Q: What does PBEsol give for Cu2PdNi5Pt4 [I4mm]?
A: The magnetic moment is 0.35 μB per atom.

Q: What does PBEsol give for the CuCo3Nb2(010) surface [Ama2] (film 4.1 angstroms in thickness)?
A: The magnetic moment is 0.29 μB per atom.